## Mg2STe [P4/mmm, #123]
DFT-r2SCAN results
atomic volume: 22.2 A^3/atom

## In4TeSeS2 [P3m1]
MACE-MPA-0+D3(BJ) (machine-learned potential) results
remark: without LO-TO splitting
highest Γ-point phonon frequency: 286 cm-1

## RhCo [R-3m], +2.4% biaxial strain in the (11-20) plane
LAK results
magnetic moment per atom: 1.55 μ_B/atom

## ruthenium dioxide [Fm-3m, #225]
DFT-PBE results
remark: doubtful: it includes the strain energy of another functional's geometry
formation energy per atom: -0.81 eV per atom
experiment: RuO2 (tetragonal, P42/mnm): formation enthalpy -305 kJ/mol (298 K)

## Ga2AlAsSb2 [P3m1, #156], +1.5% biaxial strain in the (0001) plane
WC results
atomic volume: 27.5 A^3/atom

## H2NiO2 [C2/m, #12]
rVV10 results
magnetic moment per atom: 0.00 μ_B/atom

## In4PAs2Sb [R3m, #160], -0.75% biaxial strain in the (0001) plane
DFT-PBE results
strain along the (0001) plane normal: 0.424 %

## AlB3N4 [R3m], at 3 GPa
DFT-PBE results
relative change in volume ΔV/V0: -0.990 %